Calculated properties

compound  case  functional  remark  result
aqueous reaction Si(NH2)F2-N(SiH3)2 + H3PO4 + H3O⁺ (Si–N cleavage, silicon nitride cluster model)  3 further explicit waters, etchant at 1 mol/L, its parts already together, associative path  PBE0-D3(BJ)/SMD//B3LYP-D4  this method missed its lab check  free energy of the adduct INT4 relative to the isolated reactants at 25 °C -49.2 kJ mol⁻¹; Gibbs energy at 25 °C of the fifth transition state, in which the silicon–nitrogen bond breaks, measured from the separate reactants -19.3 kJ mol⁻¹; free energy of the product complex with respect to the isolated reactants at 25 °C -58.7 kJ mol⁻¹
scission by HF(aq) with HCl(aq) of the Si–N bond in the Si(NH2)2(OH)-N(SiH3)2 cluster model of SiN_x  3 further explicit waters, etchant at 1 mol/L, its parts already together, associative path  ωB97M-V/C-PCM//B3LYP-D4  this method missed its lab check  free energy of the adduct INT4 relative to the isolated reactants at 25 °C -75.0 kJ mol⁻¹; relative Gibbs energy of TS5 (H transfer, 25 °C, separated reactants = 0) -48.8 kJ mol⁻¹; Gibbs free energy at 25 °C of adduct intermediate Int5 referenced to the infinitely separated reactants -109.9 kJ mol⁻¹; Gibbs free energy of TS6 (Si-N bond cleavage) relative to the separated reactants at 25 °C -95.8 kJ mol⁻¹; free energy of the product complex with respect to the isolated reactants at 25 °C -147.3 kJ mol⁻¹
cleavage by aqueous HF of the Ge–N bond in a GeF3-NHGe(OH)3 cluster modeling the oxidized surface of germanium nitride  3 further explicit waters, etchant at 1 mol/L, associative path  LC-ωPBE-D3(BJ)/SMD//B3LYP-D4  this method missed its lab check  free energy of the adduct INT4 relative to the isolated reactants at 25 °C -58.5 kJ mol⁻¹; Gibbs energy at 25 °C of the fifth transition state, in which the germanium–nitrogen bond breaks, measured from the separate reactants -14.1 kJ mol⁻¹; free energy of the product complex with respect to the isolated reactants at 25 °C -61.4 kJ mol⁻¹
Ge-Si bond oxidation by H2O2 + HF in water (SiGe, cluster model GeH(OH)2-SiH3)  3 further explicit waters, etchant at 1 mol/L, its parts already together, multistep oxidation  LC-ωPBE-D3(BJ)/SMD//B3LYP-D4  this method missed its lab check  Gibbs energy of the fourth intermediate relative to the separated reactants (with the bond broken and nothing in its place, 25 °C) 36.1 kJ/mol; Gibbs energy of the fifth transition state relative to the separated reactants (Ge-O forms, O-O breaks and 3 H transfers, 25 °C) 114.1 kJ/mol; free energy of the product complex with respect to the isolated reactants at 25 °C -439.3 kJ mol⁻¹
H3PO4-induced splitting of Ge(OH)F2-OGe(OH)3 (GeO2 model cluster) at its Ge–O bond under aqueous conditions  3 further explicit waters, etchant at 1 mol/L, associative path  LC-ωPBE-D3(BJ)/SMD//B3LYP-D4  this method missed its lab check  free energy of the adduct INT4 relative to the isolated reactants at 25 °C -3.6 kJ mol⁻¹